Computed values

LAK on r²SCAN geometries gives an O atom (bonded to 2 In and 1 Ga; 3.77 Å from the defect) (the higher in coupling of 2 such) at interstitial H (charge +1; as a hydroxyl; nearest metals Ga at 2.3 Å, In at 2.7 Å, In at 2.8 Å, Ga at 2.8 Å and In at 3.0 Å) in am-InGaZnO4 (remark: such values missed their lab check; a learned potential made the glass) an electric quadrupole coupling constant C_Q of the O-17 nucleus of 5.47 MHz. LAK on r²SCAN geometries gives an O atom (bonded to 4 Ga; to 3 Ga without the defect; 3.56 Å from the defect) at an O vacancy holding two H (charge +2; as one H on metal and a hydroxyl; the missing O was bonded to 3 Ga; nearest metals Ga at 1.8 Å, Ga at 1.8 Å, Ga at 2.6 Å, Ga at 3.1 Å and Ga at 3.5 Å) in amorphous Ga2O3 (remark: such values missed their lab check; a learned potential made the glass; the sign means little, as η is near 1) an electric quadrupole coupling constant C_Q of the O-17 nucleus of 2.34 MHz. DFT (r2SCAN) gives an O atom (bonded to 2 Ga and 1 Zn; 2.82 Å from the defect) at an O vacancy (charge +2; the missing O was bonded to 1 Ga and 2 Zn; nearest metals Ga at 2.3 Å, Zn at 2.9 Å, Ga at 2.9 Å, Zn at 2.9 Å and Ga at 3.3 Å) in a-Ga-Zn-O (cation ratio Ga:Zn = 5:1) (remark: such values missed their lab check; a learned potential made the glass; the sign means little, as η is near 1) an electric quadrupole coupling constant C_Q of the O-17 nucleus of 4.66 MHz and an asymmetry parameter of the nuclear quadrupole interaction of 0.93. LAK on r²SCAN geometries gives an O atom (neighbours Zn at 1.95 Å (which has 4 O), In at 2.04 Å (5 O), In at 2.08 Å (5 O); 3.53 Å from the defect) at an O vacancy holding one H (charge -1; as H on metal; the missing O was bonded to 1 In, 1 Ga and 2 Zn; nearest metals Zn at 1.9 Å, Ga at 1.9 Å, Zn at 2.4 Å, In at 3.2 Å and Ga at 3.4 Å) in amorphous InGaZnO_x (In/Ga/Zn molar ratio 3/1/2) (remark: such values missed their lab check; a learned potential made the glass; it may ionize in a larger cell; metals trap two of the electrons, and in HSE06 such forms are almost never as stable as charge +1) an electric quadrupole coupling constant C_Q of the O-17 nucleus of 5.00 MHz and an asymmetry parameter of the nuclear quadrupole interaction of 0.16. LAK on r²SCAN geometries predicts that an O atom (bonded to 2 Ga and 1 Zn; 3.89 Å from the defect) at interstitial H (charge +1; as a hydroxyl; nearest metals Zn at 2.3 Å, Ga at 2.4 Å, Zn at 2.9 Å, Zn at 3.0 Å and In at 3.0 Å) in amorphous InGaZnO_x (In/Ga/Zn molar ratio 2/1/1) (remark: such values missed their lab check; a learned potential made the glass; the structure isn't a minimum in HSE06) has an electric quadrupole coupling constant C_Q of the O-17 nucleus of 4.50 MHz. r²SCAN with semicore states gives an O atom (bonded to 3 In and 1 Zn at 2.04 to 2.41 Å) in a-In-Zn-O (cation ratio In:Zn = 1:1) (defect-free, quenched sample 4) (remark: such values missed their lab check; a learned potential made the glass) an electric quadrupole coupling constant C_Q of the O-17 nucleus of -1.43 MHz. DFT (r2SCAN) predicts that an O atom (bonded to 2 In, 1 Ga and 1 Zn; 3.99 Å from the defect) at interstitial H (charge +1; as a hydroxyl; nearest metals Zn at 2.5 Å, In at 2.6 Å, Ga at 2.6 Å, In at 3.3 Å and Ga at 3.4 Å) in amorphous InGaZnO_x (In/Ga/Zn molar ratio 4/2/3) (remark: such values missed their lab check; a learned potential made the glass; includes a lasting rearrangement of the glass) has an electric quadrupole coupling constant C_Q of the O-17 nucleus of 2.79 MHz and an asymmetry parameter of the nuclear quadrupole interaction of 0.72. LAK on r²SCAN geometries predicts that an O atom (bonded to 4 In; to 5 In without the defect; 2.76 Å from the defect) at an O vacancy holding two H (charge +2; as one H on metal and a hydroxyl; the missing O was bonded to 4 In; nearest metals In at 2.1 Å, In at 2.2 Å, In at 2.3 Å, In at 2.6 Å and In at 3.6 Å) in a-In-Ga-O (cation ratio In:Ga = 2:1) (remark: such values missed their lab check; a learned potential made the glass) has an electric quadrupole coupling constant C_Q of the O-17 nucleus of -2.14 MHz.